Calculations on Li₇Lu₇Cd₂O₁₆ in Cm, No. 8 with HSE06 yield a net magnetization of 0.00 Bohr magnetons per atom.
With r2SCAN+rVV10, we obtain for PdIBr in Pc, No. 7 a net magnetization of 0.00 Bohr magnetons per atom.
Calculations on Mn₅SbTe₈ in R3̄m, No. 166 with r2SCAN+rVV10 yield a net magnetization of 0.00 Bohr magnetons per atom.
Calculations on CsFeHgAs in P4/nmm with PBE yield a net magnetization of 0.00 Bohr magnetons per atom.
With r2SCAN+rVV10, we obtain for K₂ZnPb in Cmcm, No. 63 a net magnetization of 0.00 Bohr magnetons per atom.
Calculations on SrBe₂F₆ in P2, No. 3 with r2SCAN0 yield a net magnetization of 0.00 Bohr magnetons per atom.
With r2SCAN, we obtain for CeCo₂Ge₂ in I4/mmm, No. 139 a net magnetization of 0.20 Bohr magnetons per atom.
Calculations on ScAl₂CrO₆ in R3, No. 146 with r2SCAN+U yield a net magnetization of 0.00 Bohr magnetons per atom.
Calculations on CsPd2AuSe4 in Cmmm with r2SCAN+rVV10 yield a net magnetization of 0.00 Bohr magnetons per atom.
With PBE, we obtain for Li8Cu3Sb4 in P-43m a net magnetization of 0.00 Bohr magnetons per atom.
With r2SCAN, we obtain for CaNbN₂ in R3̄m, No. 166 a net magnetization of 0.00 Bohr magnetons per atom.
With r2SCAN, we obtain for BaCo₂O₄ in Ama2, No. 40 a net magnetization of 0.00 Bohr magnetons per atom.
With r2SCAN, we obtain for WMoCr2Rh6 in Amm2 a net magnetization of 0.00 Bohr magnetons per atom.
Calculations on YMnCo in I4₁md, No. 109 with r2SCAN yield a net magnetization of 0.00 Bohr magnetons per atom.
With r2SCAN+rVV10, we obtain for ZnCN₂ (zinc cyanamide) in Fdd2, No. 43 a net magnetization of 0.00 Bohr magnetons per atom.
With r2SCAN, we obtain for CrTh2VS6 in P21/c a net magnetization of 0.00 Bohr magnetons per atom.
With r2SCAN, we obtain for Li₃(CO₃)F in P6₃mc, No. 186 a net magnetization of 0.00 Bohr magnetons per atom.
Calculations on SrFeF₄ in I4/mcm, No. 140 with r2SCAN+U yield a net magnetization of 0.00 Bohr magnetons per atom.
With r2SCAN+U, we obtain for VO₂F (vanadium dioxyfluoride) in Pm, No. 6 a net magnetization of 0.00 Bohr magnetons per atom.
With r2SCAN+U, we obtain for FrFeF3 in Ama2 a net magnetization of 0.00 Bohr magnetons per atom.
With r2SCAN+rVV10, we obtain for GdFeC2 in Amm2 a net magnetization of 0.00 Bohr magnetons per atom.
With r2SCAN, we obtain for Na₃Mn₂OsO₆ in Fddd, No. 70 (remark: the magnetic order is undecided) a net magnetization of 0.58 Bohr magnetons per atom.
With PBE, we obtain for Sc₅Be₃B₁₂ in P6̄m2, No. 187 a net magnetization of 0.00 Bohr magnetons per atom.
With PBE, we obtain for Mg2Au in Pnma a net magnetization of 0.00 Bohr magnetons per atom.